First-principles data

PBEsol ΔSCF on HSE06 geometries run on Si3N4/GaN structure with polar interfaces, Ga atom (bonded to 3 N at 1.87 to 1.88 Å and 1 H at 1.93 Å; bonded to the added H; 3.3 Å into the GaN from the interface at the N face (000-1) of GaN) at interstitial H (charge +1; 5.2 Å into the GaN from the interface at the N face (000-1) of GaN) in a stack (remark: atoms' shifts narrowly missed their lab check; one small model of the interface) finished: core-level Ga 2p binding-energy shift (relative to the mean line inside the GaN without the defect) = 1.28 eV, initial-state part of the Ga 2p shift (relative to the mean line inside the GaN without the defect) = 1.39 eV, final-state (screening) part of the Ga 2p shift (relative to the mean line inside the GaN without the defect) = -0.11 eV
r2SCAN+rVV10 run on Si52N56H16 supercell representing Si-rich amorphous SiN:H with 13 at% H, reaction Si-Si + HCl → Si-Cl + H-Si of one molecule with one Si-Si bond, at one 2.43 Å bond picked for a low transition state, with the attacked Si bonded to 1 H, 2 N and 1 Si, and the leaving Si to 3 N and 1 Si at angles of 91°, 98° and 145° to the bond, at the transition state (remark: the glass is a bond-switching model) finished: Bader charge of the attacked Si = 2.63 e, Bader charge of the leaving Si = 2.64 e, Bader charge of the molecule's Cl = -0.60 e, Bader charge of the transferred H = -0.33 e
r²SCAN run on amorphous In-Zn mixed oxide with a molar In-to-Zn ratio of 1:2, O atom (bonded to 2 In and 2 Zn; 3.58 Å from the defect) at an O vacancy holding two H (charge 0; as two H on metals; the missing O was bonded to 1 In and 3 Zn; nearest metals Zn at 1.8 Å, In at 1.8 Å, Zn at 2.2 Å, Zn at 2.7 Å and In at 3.2 Å) (remark: not checked against measurements; a learned potential made the glass; with the core hole its sign may differ) finished: initial-state O 1s binding-energy shift (relative to its element's mean in the defect-free film) = 0.29 eV, initial-state O 1s binding-energy shift (relative to the same atom without the defect) = 0.18 eV
LC-ωPBE-D3(BJ)/SMD//B3LYP-D4 with no outer waters run on aqueous conversion of [Sn(C3H3O4)(H2O)3]⁺ (distorted seesaw, singlet, ligand bound by 1 carboxyl O, protonated at carboxyl O) to [Sn(C3H3O4)(H2O)2]⁺ (seesaw, singlet, ligand bound by 2 carboxyl O, protonated at carboxyl O), balanced by liquid water; ligand, in any protonation state: malonate (remark: not checked against measurements) finished: standard Gibbs energy change at 25 °C = 3.4 kJ/mol